Calculated properties

| Crystal | Symmetry | Functional | Result |
|---|---|---|---|
| LiCuSe | Pca21 | r2SCAN | magnetic moment 0.00 μB per atom |
| Cs2Au3 | Immm | r2SCAN+rVV10 | share of sunlight that a flat surface absorbs 62 %; plasmonic quality −ε1/ε2 at 1064 nm 0.00; reflectance at 1064 nm 36 %; transmittance of daylight through a film 10 nm thick 54 %; contrast of the reflectance between polarisations at 1064 nm 36 points |